Cu9S8 (Fm-3m) was studied in r²SCAN, where its interband ε2 (3 eV) equals 2.0 and its interband ε2 (5 eV) equals 4.8.
rhombohedral ZnIn3 (R-3m, #166) was studied in r²SCAN, where its interband ε2 (0.5 eV) equals 43, its interband ε2 (0.75 eV) equals 26, its interband ε2 (1 eV) equals 17, its interband ε2 (1.25 eV) equals 19, its interband ε2 (1.5 eV) equals 25 and its interband ε2 (2 eV) equals 31.
Within r²SCAN, tetragonal tricopper silicide (Cu3Si) (I4/mmm, #139) is found to have an interband ε2 (3 eV) of 7.7 and an interband ε2 (5 eV) of 9.1.
orthorhombic La4PSe3 (Cmmm, #65) was studied in r2SCAN+rVV10, where its interband ε2 (3 eV) equals 3.6 and its interband ε2 (5 eV) equals 6.9.
Within r²SCAN, rhombohedral SrCaMg2Ag4 (R-3m, #166) is found to have an interband ε2 (3 eV) of 2.9 and an interband ε2 (5 eV) of 3.3.
Within r²SCAN, rhombohedral Cu6As (R-3m, #166) is found to have an interband ε2 (0.5 eV) of 23, an interband ε2 (0.75 eV) of 40, an interband ε2 (1 eV) of 31, an interband ε2 (1.25 eV) of 20, an interband ε2 (1.5 eV) of 20 and an interband ε2 (2 eV) of 20.
hexagonal La2Pd2GeP (P-6m2, #187) was studied in r²SCAN, where its interband ε2 (3 eV) equals 9.6 and its interband ε2 (5 eV) equals 8.1.
Within r²SCAN, hexagonal VMnB (P-62m, #189) is found to have an interband ε2 (0.5 eV) of 20, an interband ε2 (0.75 eV) of 20, an interband ε2 (1 eV) of 30, an interband ε2 (1.25 eV) of 36, an interband ε2 (1.5 eV) of 43 and an interband ε2 (2 eV) of 36.